At the rev-vdW-DF2 level, TeBr4 (I41/amd) shows a theoretical minimum direct band gap of 2.255 eV.